First-principles data

NbGe2 (space group I4/mmm), started as MoSi2 type; SCAN; density of states at the Fermi energy: 0.299 states/eV per atom; Fermi-surface average of v_F: 7.464 10⁵ m/s